reaction ZnH(OH)(g) + e⁻ → ZnH⁻(g) + OH(g) | r²SCAN-D4//ωB97X-D3(BJ) (remark: not checked against measurements) | reaction threshold energy from thermochemistry at 0 K: 3.50 eV